First-principles data

AlTaSi (Fdd2, No. 43) / DFT (r2SCAN) / bare intraband plasma frequency ħω_p 4.42 eV / lowest plasmon frequency 19.55 eV / absorptance averaged over the solar spectrum in the opaque limit 51 % / visible transmittance T$_{vis}$ at a film thickness of 10 nm 24 % / hyperbolic window width 0.00 eV / mean interband ε″ (800–2500 nm) 16
Ga$_{3}$Cu$_{2}$Eu (P6/mmm, No. 191) / DFT (r2SCAN) / bare intraband plasma frequency ħω_p 4.42 eV / minimum unscreened ħω_p over polarizations 4.27 eV / lowest plasmon frequency 13.70 eV / plasmonic figure of merit −ε′/ε″ at 633 nm 0.43 / absorptance averaged over the solar spectrum in the opaque limit 36 % / visible transmittance T$_{vis}$ at a film thickness of 10 nm 21 %
Pt$_{2}$PdB (Imma, No. 74) / DFT (r2SCAN) / bare intraband plasma frequency ħω_p 4.97 eV / minimum unscreened ħω_p over polarizations 4.33 eV / plasmonic figure of merit −ε′/ε″ at 633 nm 0.20 / absorptance averaged over the solar spectrum in the opaque limit 39 % / visible transmittance T$_{vis}$ at a film thickness of 10 nm 26 % / hyperbolic window width 0.00 eV
Rh$_{2}$La$_{2}$Ca (P4/mbm, No. 127) / DFT (r2SCAN) / bare intraband plasma frequency ħω_p 2.25 eV / minimum unscreened ħω_p over polarizations 2.15 eV / lowest plasmon frequency 10.22 eV / plasmonic figure of merit −ε′/ε″ at 633 nm 0.02 / absorptance averaged over the solar spectrum in the opaque limit 43 % / visible transmittance T$_{vis}$ at a film thickness of 10 nm 22 %
RuCoLa$_{4}$ (P2$_{1}$/c, No. 14) / DFT (r2SCAN) / bare intraband plasma frequency ħω_p 2.17 eV / minimum unscreened ħω_p over polarizations 1.70 eV / lowest plasmon frequency 10.51 eV / plasmonic figure of merit −ε′/ε″ at 633 nm 0.12 / absorptance averaged over the solar spectrum in the opaque limit 42 % / visible transmittance T$_{vis}$ at a film thickness of 10 nm 22 %
MgZr5In3 (P63/mcm) / DFT (r2SCAN) / bare intraband plasma frequency ħω_p 3.16 eV / minimum unscreened ħω_p over polarizations 2.00 eV / lowest plasmon frequency 14.32 eV / absorptance averaged over the solar spectrum in the opaque limit 46 % / visible transmittance T$_{vis}$ at a film thickness of 10 nm 23 % / hyperbolic window width 0.00 eV
D019 MoRh3 (P63/mmc) / DFT (r2SCAN) / bare intraband plasma frequency ħω_p 4.90 eV / lowest plasmon frequency 10.01 eV / absorptance averaged over the solar spectrum in the opaque limit 32 % / visible transmittance T$_{vis}$ at a film thickness of 10 nm 6 % / hyperbolic window width 0.00 eV / mean interband ε″ (800–2500 nm) 53
SnScBa$_{2}$O$_{6}$ (Fm$\bar{3}$m, No. 225) / DFT (r2SCAN) / bare intraband plasma frequency ħω_p 1.71 eV / lowest plasmon frequency 1.11 eV / transparency window width above the plasmon energy 4.69 eV / absorptance averaged over the solar spectrum in the opaque limit 82 % / visible transmittance T$_{vis}$ at a film thickness of 10 nm 98 % / mean interband ε″ (800–2500 nm) 0.99
Au$_{4}$Ca$_{4}$Sr$_{3}$ (Immm, No. 71) / DFT (r2SCAN) / bare intraband plasma frequency ħω_p 3.23 eV / minimum unscreened ħω_p over polarizations 3.09 eV / lowest plasmon frequency 3.64 eV / transparency window width above the plasmon energy 0.00 eV / plasmonic figure of merit −ε′/ε″ at 633 nm 1.1 / absorptance averaged over the solar spectrum in the opaque limit 35 %
ZrSc$_{4}$N$_{5}$ (Immm, No. 71) / DFT (r2SCAN) / bare intraband plasma frequency ħω_p 4.23 eV / minimum unscreened ħω_p over polarizations 3.63 eV / lowest plasmon frequency 1.61 eV / interband threshold energy E$_{ib}$ 0.46 eV / transparency window width above the plasmon energy 0.89 eV / absorptance averaged over the solar spectrum in the opaque limit 56 %
Mg3Rh2IrSn3 (P-62m) / DFT (r2SCAN) / bare intraband plasma frequency ħω_p 3.77 eV / minimum unscreened ħω_p over polarizations 3.19 eV / lowest plasmon frequency 16.68 eV / absorptance averaged over the solar spectrum in the opaque limit 47 % / visible transmittance T$_{vis}$ at a film thickness of 10 nm 32 % / hyperbolic window width 0.00 eV
GaIn$_{8}$Mg$_{2}$ (P4/mmm, No. 123) / DFT (r2SCAN) / bare intraband plasma frequency ħω_p 7.43 eV / minimum unscreened ħω_p over polarizations 6.86 eV / lowest plasmon frequency 11.43 eV / plasmonic figure of merit −ε′/ε″ at 633 nm 2.0 / absorptance averaged over the solar spectrum in the opaque limit 12 % / visible transmittance T$_{vis}$ at a film thickness of 10 nm 13 %
Zr$_{6}$BP$_{2}$ (P$\bar{6}$2m, No. 189) / DFT (r2SCAN) / bare intraband plasma frequency ħω_p 2.41 eV / minimum unscreened ħω_p over polarizations 1.46 eV / lowest plasmon frequency 18.32 eV / absorptance averaged over the solar spectrum in the opaque limit 44 % / visible transmittance T$_{vis}$ at a film thickness of 10 nm 20 % / hyperbolic window width 0.07 eV
Cu$_{3}$Pt$_{4}$Mg$_{2}$ (C2/m, No. 12) / DFT (r2SCAN) / bare intraband plasma frequency ħω_p 5.29 eV / minimum unscreened ħω_p over polarizations 4.96 eV / plasmonic figure of merit −ε′/ε″ at 633 nm 0.43 / absorptance averaged over the solar spectrum in the opaque limit 34 % / visible transmittance T$_{vis}$ at a film thickness of 10 nm 23 % / hyperbolic window width 0.00 eV
DyPt2In (P63/mmc) / DFT (r2SCAN) / bare intraband plasma frequency ħω_p 4.82 eV / minimum unscreened ħω_p over polarizations 4.27 eV / lowest plasmon frequency 12.57 eV / plasmonic figure of merit −ε′/ε″ at 633 nm 0.29 / absorptance averaged over the solar spectrum in the opaque limit 39 % / visible transmittance T$_{vis}$ at a film thickness of 10 nm 34 %
GaMg$_{2}$Ba (P4/nmm, No. 129) / DFT (r2SCAN) / bare intraband plasma frequency ħω_p 3.26 eV / minimum unscreened ħω_p over polarizations 2.36 eV / lowest plasmon frequency 10.18 eV / plasmonic figure of merit −ε′/ε″ at 633 nm 0.37 / absorptance averaged over the solar spectrum in the opaque limit 38 % / visible transmittance T$_{vis}$ at a film thickness of 10 nm 27 %
AlMgSi (Pnma, No. 62) / DFT (r2SCAN) / bare intraband plasma frequency ħω_p 5.72 eV / minimum unscreened ħω_p over polarizations 3.34 eV / lowest plasmon frequency 15.64 eV / absorptance averaged over the solar spectrum in the opaque limit 33 % / visible transmittance T$_{vis}$ at a film thickness of 10 nm 18 % / hyperbolic window width 0.00 eV
Al$_{4}$ZnBa$_{3}$ (Pmmn, No. 59) / DFT (r2SCAN) / bare intraband plasma frequency ħω_p 2.04 eV / minimum unscreened ħω_p over polarizations 1.02 eV / lowest plasmon frequency 10.05 eV / absorptance averaged over the solar spectrum in the opaque limit 49 % / visible transmittance T$_{vis}$ at a film thickness of 10 nm 25 % / hyperbolic window width 0.00 eV
Pt$_{3}$Ni (C2/m, No. 12) / DFT (r2SCAN) / bare intraband plasma frequency ħω_p 6.11 eV / minimum unscreened ħω_p over polarizations 4.46 eV / plasmonic figure of merit −ε′/ε″ at 633 nm 0.73 / absorptance averaged over the solar spectrum in the opaque limit 25 % / visible transmittance T$_{vis}$ at a film thickness of 10 nm 17 % / hyperbolic window width 0.00 eV
Ge$_{2}$SbS$_{3}$ (P2$_{1}$/m, No. 11) / r²SCAN+rVV10 / bare intraband plasma frequency ħω_p 1.91 eV / minimum unscreened ħω_p over polarizations 0.73 eV / lowest plasmon frequency 0.77 eV / transparency window width above the plasmon energy 0.15 eV / absorptance averaged over the solar spectrum in the opaque limit 64 % / visible transmittance T$_{vis}$ at a film thickness of 10 nm 46 %
AuSr$_{2}$GeSi$_{2}$ (Fmmm, No. 69) / DFT (r2SCAN) / bare intraband plasma frequency ħω_p 1.79 eV / minimum unscreened ħω_p over polarizations 1.37 eV / lowest plasmon frequency 12.96 eV / absorptance averaged over the solar spectrum in the opaque limit 57 % / visible transmittance T$_{vis}$ at a film thickness of 10 nm 26 % / hyperbolic window width 0.00 eV
In$_{7}$Ag$_{2}$La$_{3}$ (R$\bar{3}$m, No. 166) / DFT (r2SCAN) / bare intraband plasma frequency ħω_p 3.31 eV / minimum unscreened ħω_p over polarizations 2.96 eV / lowest plasmon frequency 11.36 eV / plasmonic figure of merit −ε′/ε″ at 633 nm 0.11 / absorptance averaged over the solar spectrum in the opaque limit 38 % / visible transmittance T$_{vis}$ at a film thickness of 10 nm 17 %
InMnPd$_{2}$ (P4/mmm, No. 123) / DFT (r2SCAN) / bare intraband plasma frequency ħω_p 5.82 eV / minimum unscreened ħω_p over polarizations 5.04 eV / lowest plasmon frequency 11.86 eV / plasmonic figure of merit −ε′/ε″ at 633 nm 0.19 / absorptance averaged over the solar spectrum in the opaque limit 35 % / visible transmittance T$_{vis}$ at a film thickness of 10 nm 34 %
Ir$_{6}$MoV (P$\bar{6}$m2, No. 187) / DFT (r2SCAN) / bare intraband plasma frequency ħω_p 5.04 eV / minimum unscreened ħω_p over polarizations 4.87 eV / absorptance averaged over the solar spectrum in the opaque limit 36 % / visible transmittance T$_{vis}$ at a film thickness of 10 nm 8 % / hyperbolic window width 0.00 eV / mean interband ε″ (800–2500 nm) 44
La4NiBi2 (I4/mmm) / r²SCAN+rVV10 / bare intraband plasma frequency ħω_p 2.20 eV / minimum unscreened ħω_p over polarizations 2.01 eV / lowest plasmon frequency 10.87 eV / absorptance averaged over the solar spectrum in the opaque limit 55 % / visible transmittance T$_{vis}$ at a film thickness of 10 nm 31 % / hyperbolic window width 0.00 eV
RuTiSi (Ima2, No. 46) / DFT (r2SCAN) / bare intraband plasma frequency ħω_p 2.01 eV / minimum unscreened ħω_p over polarizations 1.34 eV / lowest plasmon frequency 22.28 eV / absorptance averaged over the solar spectrum in the opaque limit 44 % / visible transmittance T$_{vis}$ at a film thickness of 10 nm 14 % / hyperbolic window width 0.00 eV
ZnAuNiNb (P4mm, No. 99) / DFT (r2SCAN) / bare intraband plasma frequency ħω_p 6.12 eV / minimum unscreened ħω_p over polarizations 4.49 eV / lowest plasmon frequency 13.16 eV / plasmonic figure of merit −ε′/ε″ at 633 nm 0.35 / absorptance averaged over the solar spectrum in the opaque limit 36 % / visible transmittance T$_{vis}$ at a film thickness of 10 nm 30 %
CuPtNi (Imm2, No. 44) / DFT (r2SCAN) / bare intraband plasma frequency ħω_p 5.76 eV / minimum unscreened ħω_p over polarizations 5.36 eV / plasmonic figure of merit −ε′/ε″ at 633 nm 0.57 / absorptance averaged over the solar spectrum in the opaque limit 31 % / visible transmittance T$_{vis}$ at a film thickness of 10 nm 22 % / hyperbolic window width 0.00 eV
InPt$_{2}$Mg$_{4}$Ge (P$\bar{6}$m2, No. 187) / DFT (r2SCAN) / bare intraband plasma frequency ħω_p 4.59 eV / minimum unscreened ħω_p over polarizations 1.29 eV / lowest plasmon frequency 13.91 eV / plasmonic figure of merit −ε′/ε″ at 633 nm 0.20 / absorptance averaged over the solar spectrum in the opaque limit 44 % / visible transmittance T$_{vis}$ at a film thickness of 10 nm 29 %
InNi$_{2}$Er$_{4}$Ge$_{4}$ (C2/m, No. 12) / DFT (r2SCAN) / bare intraband plasma frequency ħω_p 2.56 eV / minimum unscreened ħω_p over polarizations 2.13 eV / lowest plasmon frequency 15.47 eV / absorptance averaged over the solar spectrum in the opaque limit 49 % / visible transmittance T$_{vis}$ at a film thickness of 10 nm 23 % / hyperbolic window width 0.00 eV
ZnPtSi (Pnma, No. 62) / DFT (r2SCAN) / bare intraband plasma frequency ħω_p 4.70 eV / minimum unscreened ħω_p over polarizations 4.25 eV / lowest plasmon frequency 18.70 eV / plasmonic figure of merit −ε′/ε″ at 633 nm 0.27 / absorptance averaged over the solar spectrum in the opaque limit 40 % / visible transmittance T$_{vis}$ at a film thickness of 10 nm 30 %
Pt$_{2}$Ca$_{2}$O$_{7}$ (Fd$\bar{3}$m, No. 227) / DFT (r2SCAN) / bare intraband plasma frequency ħω_p 1.41 eV / absorptance averaged over the solar spectrum in the opaque limit 73 % / visible transmittance T$_{vis}$ at a film thickness of 10 nm 83 % / mean interband ε″ (800–2500 nm) 9.4